Y3TaPd12 (P4/mmm) was studied in DFT (PBEsol), where its mean density of states in a window of roughly ±0.4 eV centred on E_F equals 0.321 states/eV per atom.
Within HSE06 hybrid DFT, a (110) thin film of Pd8ZnIn2 (ca. 12 Å thick, in the ordered crystal's own setting, outermost In sites occupied by Cd) is found to have a calculated band-gap energy of 0.00 eV.
Within r2SCAN meta-GGA, the (010) facet of Ba3Cu2O5 (Immm) (4.0 Å thick layer) is found to have an ionization potential of 3.12 eV.
The (100) facet of YBO2Se (Cmc21) (5.6 Å thick layer) was studied in SevenNet-0 (machine-learned potential), where its surface energy equals 0.34 J/m2.
Within GW (G0W0 from PBEsol), the (010) surface of CdZnS2 (Pmc21) (6.9 Å film) is found to have a calculated band-gap energy of 3.62 eV.
Within DFT-LDA, H3SBr (R3m) (remark: doubtful: it relaxed to a cell whose proportions differ from the given one's by over 8%) is found to have a G_H of 10.53 GPa, a Young's modulus (Voigt–Reuss–Hill average) of 27.26 GPa, a second-order elastic constant C11 of 54.37 GPa, a second-order elastic constant C12 of 17.05 GPa, a second-order elastic constant C13 of 16.31 GPa and a second-order elastic constant C33 of 19.40 GPa.
Within HLE16, the (001) surface of PbTe2 (Pa-3) (7.6 Å film) is found to have an electron affinity of 4.28 eV.
Within HSE06 hybrid DFT, Pb4S2SeTe (Pmm2) is found to have a calculated widest band gap in the vicinity of the Fermi level of 0.649 eV and a calculated highest occupied to lowest unoccupied eigenvalue gap of 0.649 eV.
Within DFT (PBEsol), TaW3Mo2N6 (P3m1) is found to have a mean density of states in a window of roughly ±0.4 eV centred on E_F of 0.663 states/eV per atom.
Within PET-OMat-S (machine-learned potential), NbRhCuIn (F-43m) is found to have a G_H of 34.90 GPa, a Young's modulus (Voigt–Reuss–Hill average) of 97.73 GPa, a second-order elastic constant C11 of 178.1 GPa, a second-order elastic constant C12 of 155.6 GPa, a second-order elastic constant C44 of 70.98 GPa and a Poisson's ratio from the Hill-averaged bulk and shear moduli of 0.400.
Within r2SCAN meta-GGA, the (110) surface of TiTa2Nb2 (C2/m) (13.0 Å film) is found to have a mean density of states in a window of roughly ±0.2 eV centred on E_F of 1.397 states/eV per atom.
HfRu2FeC (P4/mmm) was studied in PBEsol+DMFT, where its largest local d moment surviving at long times in the paramagnet equals 0.514 μ_B and its maximum short-time (τ = 0) d-shell moment equals 1.816 μ_B.